tetragonal Pt2LaSi2 (space group No. 139) by PBEsol => atomic volume 18 Å3/atom